First-principles data

DFT-HSE06 predicts that a substitutional Hf impurity at the In site adjacent to an O self-interstitial in IGZO (InGaZnO4) (space group P2/m, #10) (Ga and Zn ordered in rows, charge 0, spin 1/2, on the In site with 6 O at a mean 2.19 Å, about Cs symmetry, nucleus: Ga with 5 O at 1.87 to 2.16 Å, 4.45 Å from the atom with the most spin, mean of 2 alike) (remark: this charge is never the stable one; the isotropic part lacks core polarization) has a principal ⁶⁹Ga hyperfine value (smallest in size) of -1.57 MHz, a principal ⁶⁹Ga hyperfine value (middle in size) of -2.13 MHz and a principal ⁶⁹Ga hyperfine value (largest in size) of -2.23 MHz.

scalar-relativistic PBE0 predicts that an isolated Co⁰–Hg⁰ atom pair (pair energy minus the sum of the isolated-atom energies, lowest state found) (remark: not checked against measurements) has an interaction energy (2.4 Å apart) of -0.031 eV.

DFT-r2SCAN predicts that Si on Hf's site next to interstitial F in monoclinic HfO2 (space group P21/c) (charge -1, C1 symmetry, local vibrational mode: the 2nd highest of 4, mainly a stretch of O-Si) has a share of the mode's kinetic energy (on an O 1.60 Å from the defect's Si, the higher in share of 2 such) of 0.42, a share of the mode's kinetic energy (on the defect's Si) of 0.37, a share of the mode's kinetic energy (on an O 1.60 Å from the defect's Si, the lower in share of 2 such) of 0.14 and a share of the mode's kinetic energy (on the defect's F) of 0.03.

r2SCAN+rVV10 gives SiH3(NiPr2) adsorbed on non-crystalline SiO2 after drying, with strained, exposed Si atoms and 1.4 free OH per square nanometre (coverage 0.69 per nm², reacted: split into SiC6H16N (on O) and H (on Si), 1 Si-H bond opened) (remark: this method missed its lab check; one small patch, and a learned potential made the glass; the surface is metastable, as it has a lower form; other products may be lower) a reactive adsorption energy from the gas (negative if exothermic) of -3.39 eV.

rev-vdW-DF2//r2SCAN+rVV10 predicts that the reaction Ru(EtCp)2 → Ru(EtCp)* + EtCp* (Ru(EtCp)2 = bis(ethylcyclopentadienyl)ruthenium) on Ru(0001) (clean surface) (surface cell area 1.01 nm²) (remark: not checked against measurements) has a reaction energy (from the separated reactants to the adsorbed products) of -3.41 eV.